Calculated properties

Formula; Space group; Case; Method; Result
Cs4In3AlSi2P8; C2; -; r2SCAN+rVV10; "crystallographic density Dx 4.01 g/cm³; signed distance to the hull of all other phases (positive above) 2 meV per atom; E_coh per atom 3.49 eV atom⁻¹"
tetragonal CaMg5Ni2O8; I4/mmm; -; r2SCAN+U+rVV10; "minimum CB to CB+1 separation ΔE_min around the CBM 0.60 eV; smallest principal value of the conduction-band effective mass tensor 1.57 m0; m*e along the heaviest axis 1.61 m0; magnitude of the exchange splitting of the conduction band edge 0.00 eV; energy of the next band above the CBM at the same k-point, relative to the CBM 0.81 eV; minimum energy spacing between the highest and second-highest valence bands near the band edge 0.14 eV"
tetragonal N17Ti16(530) surface; I4/m; -; r2SCAN+rVV10; workfunction 2.98 eV
tetragonal ordered Mg0.25Hg0.75S; I-42m; -; r2SCAN+rVV10; "crystallographic density Dx 6.33 g/cm³; signed distance to the hull of all other phases (positive above) 53 meV per atom; E_coh per atom 2.60 eV atom⁻¹"
Mg4As2Te; I-4m2; -; HSE06+D3; average volume per atom 25.2 A^3/atom
monoclinic O7V3; Cc; -; r2SCAN+rVV10; average volume per atom 10.0 A^3/atom
tetragonal Ac11Cr4N20Th; P4; -; DFT-r2SCAN; E_f -1.32 eV atom⁻¹
monoclinic AsCaCoO5; C2/c; -; DFT-r2SCAN; net magnetic moment μ 0.00 μB/atom
monoclinic CGe7In8O28; Cm; spin polarization neglected; DFT-r2SCAN; E_coh per atom 4.76 eV atom⁻¹
MnP-type GeRh; -; -; DFT-r2SCAN; net magnetic moment μ 0.00 μB/atom
monoclinic Ag12AlCd5GdSe12Sn5Te12; C2; -; r2SCAN+rVV10; "crystallographic density Dx 5.97 g/cm³; signed distance to the hull of all other phases (positive above) 80 meV per atom; E_coh per atom 3.13 eV atom⁻¹"
monoclinic Be2O5Y2(021) surface; C2/c; -; DFT-r2SCAN; specific surface energy 1.32 J m-2